Simulation summary

At the r2SCAN+rVV10 level, Sc₅Ni₂Bi [P4/mmm, no. 123] shows a density ρ of 5.80 g/cc, a cohesive energy (E_coh) of 4.62 eV atom⁻¹ and a total density of states (TDOS) at E_F of 0.714 per eV per atom.
According to DFT-r2SCAN, α-tungsten monoboride has a density ρ of 15.63 g/cc, a formation energy with respect to competing phases of -62 meV/atom, a cohesive energy (E_coh) of 7.46 eV atom⁻¹ and a total density of states (TDOS) at E_F of 0.28 per eV per atom. Measurements on WB (I41/amd) find a density of 15.5 g/cm³ (tetragonal) and a cohesive energy of 7.73 eV per atom (tetragonal, atomization energy from thermochemical data at 298 K).
According to DFT-r2SCAN, Fe₅Co₄Al [P4/mmm, no. 123] has a density ρ of 7.71 g/cc, a formation energy with respect to competing phases of 63 meV/atom, a cohesive energy (E_coh) of 4.78 eV atom⁻¹ and a total density of states (TDOS) at E_F of 0.41 per eV per atom.
According to DFT-r2SCAN, Pt10In3Sn3 [R3m] has a density ρ of 14.26 g/cc, a formation energy with respect to competing phases of 129 meV/atom, a cohesive energy (E_coh) of 5.02 eV atom⁻¹ and a total density of states (TDOS) at E_F of 0.61 per eV per atom.